r2SCAN+rVV10 gives C11H11CdN3O8 (space group P-1) an energy above the ground-state hull of 261 meV atom⁻¹, an atomization energy per atom of 4.87 eV/atom and a D$_{calc}$ of 2.15 g/cm³.